DFT results

When the (10-12) face of calcium lanthanum germanide Ca<sub>2</sub>La<sub>3</sub>Ge<sub>3</sub> (space group P6<sub>3</sub>/mcm) is calculated with DFT (r2SCAN), the E<sub>vac</sub> − E<sub>F</sub> is 3.07 eV.